Formula; Case; Theory; Remark; Result
amorphous Si3N4 with 4.3 NH2 and 4.3 NH per nm²; "reaction N-H* + Hf(NMe2)4 → N-Hf(NMe2)3* + HNMe2 (Hf(NMe2)4 = tetrakis(dimethylamido)hafnium) at a full inhibitor layer of pivalic acid (bound by tBuCOOH + NH2* → C5H9O2* + NH3; 3.4 per nm²), less one molecule per cell,, 1.16 nm² cell, gas at 10 Pa"; transition-state theory on r²SCAN+rVV10; "not checked against measurements; its edge-sharing tetrahedra may be unusually reactive; one patch of a glass that a learned potential made; the slab has a lower form; with estimated vibrations"; "log10(net TOF / s⁻¹) at 150 °C, without competing reactions -27.6; log10(net TOF / s⁻¹) at 250 °C, without competing reactions -23.6; log10(net TOF / s⁻¹) at 350 °C, without competing reactions -20.9"
isolated Fe⁰–Pt⁰ atom pair; lowest-energy electronic solution found, vs. two non-interacting atoms; scalar-relativistic LDA; not checked against measurements; "interaction potential at an internuclear distance of 0.7 Å 726.4 eV; interaction potential at an internuclear distance of 0.8 Å 409.2 eV; interaction potential at an internuclear distance of 0.9 Å 238.1 eV"
InGaZnO₄ in a low-density amorphous state at 5.53 g/cm³; "O atom (neighbours In at 2.03 Å (which has 5 O), In at 2.09 Å (6 O), In at 2.16 Å (4 O); 3.35 Å from the defect) at an O vacancy (charge 0; the missing O was bonded to 3 In and 1 Ga; nearest metals In at 1.7 Å, Ga at 1.8 Å, In at 2.4 Å, In at 2.6 Å and Zn at 3.3 Å), spectral broadening 1 eV, measured ZnO peak used as the energy calibration standard"; LAK with a full core hole on r²SCAN geometries; "such values missed their lab check; a learned potential made the glass"; "O K-edge absorption onset at a cross section of 0.25 Mb 531.22 eV; intensity-weighted mean energy of the O K-edge absorption (528–548 eV) 538.36 eV; O K-edge XANES peak energy (peak 1 of 3) 532.9 eV; energy of the 2nd of 3 maxima in the oxygen K-edge X-ray absorption spectrum 540.3 eV; E_peak (O K-edge absorption, peak 3 of 3) 542.1 eV"
the reaction MoOI2* → MoI2* + O* on Mo(110); -; harmonic transition-state theory on r²SCAN+rVV10//rev-vdW-DF2; "the same calculation in rev-vdW-DF2 missed its lab check on barriers; the saddle has no imaginary mode on a rigid slab"; "base-10 logarithm of the forward reaction rate constant in s⁻¹ at 200 °C 11.1; base-10 logarithm of the forward reaction rate constant in s⁻¹ at 300 °C 11.4; base-10 logarithm of the forward reaction rate constant in s⁻¹ at 400 °C 11.5"
polar o-ZrO₂ co-doped with cation-site Sc (12.5%) and anion-site F (6.25%); zero pressure, one Zr₂₈Sc₄O₆₀F₄ SQS; DFT (LDA); -; "mean strain-clamped static permittivity, electronic plus ionic 22.9; static relative permittivity ε_r along the long axis a at constant strain 20.1; strain-clamped static dielectric constant ε_bb 24.1; ε_c at fixed strain (static, polar axis) 24.5"
a-SiO₂ (4.1 OH/nm²); pivalic acid adsorbed, 1.45 nm² of surface per supercell; transition-state theory on rev-vdW-DF2//r²SCAN+rVV10; "not checked against measurements; one patch of a glass that a learned potential made; the slab has a lower form"; "activation energy of non-dissociative desorption at 250 °C (Arrhenius) 1.13 eV; lg(k_des/s⁻¹), molecular desorption, T = 150 °C 5.1; lg(k_des/s⁻¹), molecular desorption, T = 250 °C 7.7; lg(k_des/s⁻¹), molecular desorption, T = 350 °C 9.5; lg(k_des/s⁻¹), molecular desorption, T = 450 °C 10.7"
surface step TaBr₅* + AlH₂* → TaBr₄* + AlH₂Br* on the aluminum-terminated (110) face of Al₃Ta; -; harmonic transition-state theory on rev-vdW-DF2; "this method missed its lab check on barriers; only an estimate, as no saddle converged"; "log10 of the forward rate constant in s⁻¹ at 200 °C, per site at unit coverages 12.5; log10 of the forward rate constant in s⁻¹ at 300 °C, per site at unit coverages 12.5; log10 of the forward rate constant in s⁻¹ at 400 °C, per site at unit coverages 12.5; base-10 logarithm of the per-site reverse rate constant in s⁻¹ at 300 °C and unit coverages -1.5"
pseudomorphic Mo on clean TiN(100); -; r²SCAN+rVV10; -; equibiaxial mismatch strain ε_xx = ε_yy relative to the film's own bcc (100) (tensile > 0) -5.0 %